{"formula": "Ag₂CdSnTe₃S", "sg": "#8", "xc": "r2SCAN+rVV10", "Ag 4d electron count per atom (filled states)": 9.9, "occupied Ag 4d band centre relative to the VBM [eV]": -3.87, "Cd 4d electron count per atom (filled states)": 10, "occupied Cd 4d band centre relative to the VBM [eV]": -8.83, "Sn 5s electron count per atom (filled states)": 1.4, "occupied Sn 5s band centre relative to the VBM [eV]": -8.38}
{"formula": "Y₄IrAl₃", "sg": "#25", "xc": "DFT-r2SCAN", "average Bader volume of Y [Å³]": 18.0, "average Bader volume of Ir [Å³]": 36.4, "average Bader volume of Al [Å³]": 27.9}
{"formula": "Mg₅In₆", "sg": "#12", "xc": "DFT-r2SCAN", "electronic density of states at the Fermi level N(EF) [per eV per atom]": 0.40}
{"formula": "Sr4As3", "sg": "I-43d", "xc": "r2SCAN+rVV10", "As 4s electron count per atom (filled states)": 1.8, "EF-referenced center of mass of the occupied As 4s partial DOS [eV]": -9.06, "As 4p electron count per atom (filled states)": 4.8, "EF-referenced center of mass of the occupied As 4p partial DOS [eV]": -0.91}
{"formula": "SrTa₂Ir₂", "sg": "#139", "xc": "DFT-r2SCAN", "interband ε2 at 3 eV": 11, "interband ε2 at 5 eV": 11}
{"formula": "La2SnBi", "sg": "Cmcm", "xc": "r2SCAN+rVV10", "product of resistivity and electron mean free path along the least favourable axis [×10⁻¹⁶ Ω m²]": 68.2}
{"formula": "C₈H₂₀N₆O₄S₂", "sg": "#2", "xc": "r2SCAN+rVV10", "electron effective mass at 17° from [1−10] [m_0]": 3.4, "effective mass mn* for electrons 19° away from the a axis [m_0]": 4.7}
{"formula": "C₃H₄BN₂Cl₃", "sg": "#2", "xc": "r2SCAN+rVV10", "incompressibility [GPa]": 14}